Computed values

Calculations on tetragonal SrMgO$_{2}$ (strontium magnesium oxide) [P4/nmm] with MACE-MPA-0 (machine-learned potential) yield a lowest Γ-point phonon frequency excluding acoustic modes (imaginary reported as negative) of 55.22 1/cm.